PBEsol run on VScB4 [P6/mmm], (10-13) surface finished: surface energy per unit area = 3.27 J/m^2
r2SCAN run on Zr2GaSb3 [P-4m2] finished: atomic volume = 22.6 Å³ per atom
r2SCAN run on Sn2Ga2Ca3 [Immm], O_i defect finished: binding energy of a single interstitial O atom = 3.89 eV, lattice volume expansion due to a single oxygen interstitial = 7.9 Å3, change in the cell's net magnetic moment due to a single oxygen interstitial = 0.00 μB
r2SCAN run on In2CuCa [Cmcm] finished: E_form = -0.41 eV/atom
r2SCAN run on AlTlSc4 [P-6m2], (11-24) surface finished: electron work function = 3.71 eV
r2SCAN run on Tb2TeS [R3m] finished: E_form = -1.96 eV/atom
AMSET in r2SCAN with spin-orbit coupling run on GaCd2CuTe4 [I-42m], temperature: 300, carriers: holes, doping: 19 finished: μh (AMSET, 300 K) = 80 cm²/(V s), AMSET thermopower at 300 K for 10¹⁹ cm⁻³ hole doping = 294 uV/K, (S²σ)_max for hole doping (AMSET, T = 300 K) = 25.6 μW/(cm K²)
r2SCAN run on R-niobium pentoxide [C2/m] finished: computed band gap = 2.73 eV [measured: Nb2O5 (phase not stated): band gap 3.4 eV (approximate)]
r2SCAN run on CuSr8Ba7O16 [C2/m], (10-1) surface (remark: may be polar) finished: surface energy per unit area = 0.45 J/m^2
r2SCAN+rVV10 run on Ti4SiN3 [P63/mmc], (10-11) surface finished: surface energy per unit area = 2.23 J/m^2
r2SCAN run on Na2SO3 [P-3], (0001) surface (remark: may be polar) finished: surface energy per unit area = 0.80 J/m^2
r2SCAN run on TaCo2Al5 [I4/mmm] finished: net spin moment = 0.00 μB/atom
DD-r2SCANH with spin-orbit coupling run on MgSb4O8 [P1] finished: computed band gap = 4.54 eV
r2SCAN+rVV10 run on BiAu [P63/mmc] finished: E_form = 0.00 eV/atom
HSE06 run on Tl2CO3 (thallium carbonate) [C2/m] finished: computed band gap = 3.60 eV
r2SCAN+D4 run on Y3C [Immm] finished: atomic volume = 25.8 Å³ per atom